α-cristobalite SiO2(101) with 4.9 single silanols per nm², Sn atom (in C6H17N3Sn; bonded to 3 N, and to O of the surface) of the adsorbed product of the step O-Sn(NMe2)3* + H → O-Sn(NMe2)2(NMeCH2)* + H2 (earlier: Sn(NMe2)4 binds at O-H and loses NMe2 as HNMe2), coverage 0.61 per nm²
functional: r2SCAN on r2SCAN+rVV10 geometries
remark: the product may have lower forms
Sn Bader charge (ground state): 2.17 e

Pt (Fm-3m, No. 225), Sn_Pt at the (111) CTB
functional: DFT-r2SCAN
Bader charge of Sn at the site nearest the fault plane: 1.29 e
d_min(Sn–X) at the site nearest the fault plane, X = any neighboring atom: 2.797 angstrom
Bader charge on Sn in the bulk-like region far from the fault: 1.31 e
nearest-neighbor distance of Sn far from the fault: 2.792 angstrom
relaxation volume far from the fault: 3.7 Å^3

bare Ir(111), Sn atom (bonded to 4 N, and to 2 Ir of the surface) of intact adsorbed Sn(NMe2)4, coverage 0.98 per nm²
functional: r2SCAN on r2SCAN+rVV10 geometries
remark: partly dissociated, with a bond stretched by over 18%; at best metastable, as a reacted form is lower
Sn Bader charge (ground state): 1.77 e
Bader charge of Sn with the core hole (hole charge included): 1.84 e
adsorbate Bader electron gain in the core-hole state (overstates charge transfer): 0.90

wurtzite ZnO (P63mc), Al on Zn's site next to Sn on Zn's site, charge +1, atom: Sn with 4 O at 2.11 to 2.39 Å, part of the defect
functional: DFT-r2SCAN
net Bader charge on Sn in the ground state: 1.54 e